Simulation summary

## hexagonal Li2Ni12P7 (lithium nickel phosphide) in P-6, r2SCAN-relaxed structure
HSE06 + Boltzmann transport with a constant mean free path results
remark: not checked against measurements
orbital magnetoresistance with the field perpendicular to the current (three-axis average, field × mean free path = 100 T nm): 1.8 %
orbital magnetoresistance with the field perpendicular to the current (three-axis average, field × mean free path = 1000 T nm): 63 %
orbital Δρ∥/ρ0 averaged over three axes at Bℓ = 100 T·nm: 0.84 %
orbital Δρ∥/ρ0 averaged over three axes at Bℓ = 1000 T·nm: 21 %

## WC-type zirconium monotelluride, r2SCAN-relaxed structure
HSE06 + Boltzmann transport with a constant mean free path results
remark: not checked against measurements; its Fermi surface is small, so slight doping could change this greatly
orbital magnetoresistance with the field perpendicular to the current (three-axis average, field × mean free path = 100 T nm): 2.1 %
orbital magnetoresistance with the field perpendicular to the current (three-axis average, field × mean free path = 1000 T nm): 120 %
orbital Δρ∥/ρ0 averaged over three axes at Bℓ = 100 T·nm: 0.25 %
orbital Δρ∥/ρ0 averaged over three axes at Bℓ = 1000 T·nm: 3.0 %

## TaNiGe in Pnma, r2SCAN structure, axes b < a < c
HSE06 + Boltzmann transport with a constant mean free path results
remark: not checked against measurements
orbital magnetoresistance with the field perpendicular to the current (three-axis average, field × mean free path = 100 T nm): 1.5 %
orbital magnetoresistance with the field perpendicular to the current (three-axis average, field × mean free path = 1000 T nm): 37 %
orbital Δρ∥/ρ0 averaged over three axes at Bℓ = 100 T·nm: 0.86 %
orbital Δρ∥/ρ0 averaged over three axes at Bℓ = 1000 T·nm: 21 %

## tetragonal intermetallic LaZn2Al2 in I4/mmm, r2SCAN-relaxed structure
LAK + Boltzmann transport with a constant mean free path results
remark: not checked against measurements
orbital magnetoresistance with the field perpendicular to the current (three-axis average, field × mean free path = 100 T nm): 1.5 %
orbital magnetoresistance with the field perpendicular to the current (three-axis average, field × mean free path = 1000 T nm): 41 %
orbital Δρ∥/ρ0 averaged over three axes at Bℓ = 100 T·nm: 0.98 %
orbital Δρ∥/ρ0 averaged over three axes at Bℓ = 1000 T·nm: 26 %